cation-codoped polar orthorhombic HfO2 containing Ba (6.25% of cation sites) and Nb (12.5% of cation sites) (stress-free, one quasi-random Hf26Nb4Ba2O64 cell, single domain, axis 1 the long one and 3 along the polarization as counted from fluorite) was studied in r²SCAN (remark: not checked against measurements), where its stiffness tensor element c44 equals 87 GPa, its stiffness tensor element c55 equals 71 GPa and its stiffness tensor element c66 equals 104 GPa. Within r²SCAN+rVV10, Y-substituted polar orthorhombic Hf0.75Zr0.25O2 with Y on 12.5% of cation sites and 3.12% of the O sites vacant to compensate it (stress-free, one quasi-random Hf21Zr7Y4O62 cell, single domain, axis 1 the long one and 3 along the polarization as counted from fluorite) (remark: not checked against measurements) is found to have a stiffness tensor element c44 of 77 GPa, a stiffness tensor element c55 of 64 GPa and a stiffness tensor element c66 of 103 GPa. Al,H-codoped polar orthorhombic HfO2 (Pca2₁) with Al on 6.25% of cation sites and H on 3.12% of anion sites (stress-free, one quasi-random Hf30Al2O62H2 cell, single domain, axis 1 the long one and 3 along the polarization as counted from fluorite) was studied in r²SCAN+rVV10 (remark: not checked against measurements), where its stiffness tensor element c44 equals 97 GPa, its stiffness tensor element c55 equals 83 GPa and its stiffness tensor element c66 equals 128 GPa. Within r²SCAN, polar orthorhombic Hf0.5Zr0.5O2 doped with 3.12% Sr (cation-site basis) with both compensating (1.56%) and uncompensated (1.56%) vacancies on the O sites (stress-free, one quasi-random Zr16Hf15SrO62 cell, single domain, axis 1 the long one and 3 along the polarization as counted from fluorite) (remark: not checked against measurements) is found to have a stiffness tensor element c44 of 82 GPa, a stiffness tensor element c55 of 75 GPa and a stiffness tensor element c66 of 113 GPa. Within r²SCAN, Tm-substituted polar orthorhombic HfO2 with Tm on 6.25% of cation sites and 1.56% of the O sites vacant to compensate it (stress-free, one quasi-random Hf30Tm2O63 cell, single domain, axis 1 the long one and 3 along the polarization as counted from fluorite) (remark: not checked against measurements) is found to have a stiffness tensor element c44 of 90 GPa, a stiffness tensor element c55 of 82 GPa and a stiffness tensor element c66 of 122 GPa. cation-codoped polar orthorhombic HfO2 containing Si (3.12% of cation sites) and Ce (3.12% of cation sites) (stress-free, one quasi-random Hf30SiCeO64 cell, single domain, axis 1 the long one and 3 along the polarization as counted from fluorite) was studied in r²SCAN (remark: not checked against measurements), where its stiffness tensor element c44 equals 83 GPa, its stiffness tensor element c55 equals 73 GPa and its stiffness tensor element c66 equals 110 GPa. cation-codoped polar orthorhombic ZrO2 containing Y (6.25% of cation sites) and W (3.12% of cation sites) (stress-free, one quasi-random Zr29Y2WO64 cell, single domain, axis 1 the long one and 3 along the polarization as counted from fluorite) was studied in DFT-LDA (remark: not checked against measurements), where its stiffness tensor element c44 equals 85 GPa, its stiffness tensor element c55 equals 89 GPa and its stiffness tensor element c66 equals 125 GPa. cation-codoped polar orthorhombic HfO2 containing Ca (3.12% of cation sites) and Mo (3.12% of cation sites) (stress-free, one quasi-random Hf30CaMoO64 cell, single domain, axis 1 the long one and 3 along the polarization as counted from fluorite) was studied in GGA-PBEsol (remark: not checked against measurements), where its stiffness tensor element c44 equals 86 GPa, its stiffness tensor element c55 equals 86 GPa and its stiffness tensor element c66 equals 126 GPa. polar orthorhombic (Pca21) Hf0.25Zr0.75O2 with Sc on 12.5% of the cation sites and compensating vacancies on 3.12% of the O sites (stress-free, one quasi-random Zr21Hf7Sc4O62 cell, single domain, axis 1 the long one and 3 along the polarization as counted from fluorite) was studied in r²SCAN (remark: not checked against measurements), where its stiffness tensor element c44 equals 67 GPa, its stiffness tensor element c55 equals 52 GPa and its stiffness tensor element c66 equals 86 GPa. Within GGA-PBEsol, cation-codoped polar orthorhombic HfO2 containing La (6.25% of cation sites) and V (6.25% of cation sites) (stress-free, one quasi-random Hf28La2V2O64 cell, single domain, axis 1 the long one and 3 along the polarization as counted from fluorite) (remark: not checked against measurements) is found to have a stiffness tensor element c44 of 71 GPa, a stiffness tensor element c55 of 59 GPa and a stiffness tensor element c66 of 84 GPa. Within r²SCAN+rVV10, polar orthorhombic (Pca21) Hf0.5Zr0.5O2 with Sr on 6.25% of the cation sites and Ta on 12.5% of the cation sites (stress-free, one quasi-random Hf13Zr13Ta4Sr2O64 cell, single domain, axis 1 the long one and 3 along the polarization as counted from fluorite) (remark: not checked against measurements) is found to have a stiffness tensor element c44 of 82 GPa, a stiffness tensor element c55 of 76 GPa and a stiffness tensor element c66 of 110 GPa. polar orthorhombic (Pca21) HfO2 with Sc on 6.25% of the cation sites and V on 6.25% of the cation sites (stress-free, one quasi-random Hf28Sc2V2O64 cell, single domain, axis 1 the long one and 3 along the polarization as counted from fluorite) was studied in HSE (remark: not checked against measurements), where its stiffness tensor element c44 equals 78 GPa, its stiffness tensor element c55 equals 49 GPa and its stiffness tensor element c66 equals 91 GPa. layered Y-doped Pca2₁ HfO2, Y on 12.5% of cation sites filling adjacent cation planes ⊥ b in turn, with compensating vacancies on 3.12% of O sites (stress-free, Hf28Y4O62 cell, single domain, axis 1 the long one and 3 along the polarization as counted from fluorite) was studied in DFT-LDA (remark: not checked against measurements), where its stiffness tensor element c44 equals 82 GPa, its stiffness tensor element c55 equals 71 GPa and its stiffness tensor element c66 equals 109 GPa. polar orthorhombic Hf0.75Zr0.25O2 with Si substituting for 6.25% of the cations (stress-free, one quasi-random Hf23Zr7Si2O64 cell, single domain, axis 1 the long one and 3 along the polarization as counted from fluorite) was studied in DFT-LDA (remark: not checked against measurements), where its stiffness tensor element c44 equals 82 GPa, its stiffness tensor element c55 equals 58 GPa and its stiffness tensor element c66 equals 104 GPa. cation-codoped polar orthorhombic HfO2 containing Mg (3.12% of cation sites) and Nb (6.25% of cation sites) (stress-free, one quasi-random Hf29Nb2MgO64 cell, single domain, axis 1 the long one and 3 along the polarization as counted from fluorite) was studied in DFT-LDA (remark: not checked against measurements), where its stiffness tensor element c44 equals 93 GPa, its stiffness tensor element c55 equals 98 GPa and its stiffness tensor element c66 equals 138 GPa. Within GGA-PBEsol, cation-codoped polar orthorhombic Hf0.5Zr0.5O2 containing Sc (9.38% of cation sites) and V (9.38% of cation sites) (stress-free, one quasi-random Hf13Zr13Sc3V3O64 cell, single domain, axis 1 the long one and 3 along the polarization as counted from fluorite) (remark: not checked against measurements) is found to have a stiffness tensor element c44 of 70 GPa, a stiffness tensor element c55 of 22 GPa and a stiffness tensor element c66 of 72 GPa.